First-principles data

crystal, system, method, remark, "dFC (electron capture, initial charge state 0) [eV]"
zinc-blende Ge0.5Si0.5, substitutional Ni impurity at the Si site (NiSi), HSE06 hybrid DFT, "unreliable, as a larger cell changes the relaxation energy greatly; this method missed its lab check on levels", 0.19